First-principles data

Compound & Case & Functional & Remark & Number of contacts per unit area between film O and electrode Hf atoms [per nm²] & Minimum distance between O in the film and Hf in the electrode [Å] & Interatomic distance averaged over O(film)···Hf(electrode) contacts [Å] & Number of contacts per unit area between film Zr and electrode Hf atoms [per nm²] & Minimum distance between Zr in the film and Hf in the electrode [Å] & Interatomic distance averaged over Zr(film)···Hf(electrode) contacts [Å] \\
\hline
a shorted capacitor of polar (Pca21) ZrO2 (001) between Hf(0001) electrodes & 8 cation planes thick, hcp Hf strained to fit the film, abrupt single-domain model, polarization counted from cubic fluorite, at the interface that the polarization points toward & r²SCAN+rVV10 & not checked against measurements; the film reconstructed here & 22.5 & 2.14 & 2.25 & 28.8 & 3.01 & 3.48 \\